{"compound": "MgEr2 (001)", "space_group": "I4/mmm", "system": "t_film = 6.6 Å", "method": "DFT (PBEsol)", "magnetic moment [μB/atom]": 1.5}